Calculated properties

amorphous Al2O3 with 7.2 OH per nm², surface O atom (bonded to 2 Al; 4.9 Å below the adsorbate-free surface's top heavy atom) beside reacted W(NtBu)2(NMe2)2 (turned into C12H31N4W (with H from the slab, on O)), coverage 0.45 per nm²
functional: r2SCAN+rVV10
remark: one small patch, and a learned potential made the glass; the surface is metastable, as it has a lower form; other products may be lower
length of the shortest oxygen–aluminum bond: 1.70 Å
largest bond length d(O–Al): 1.72 Å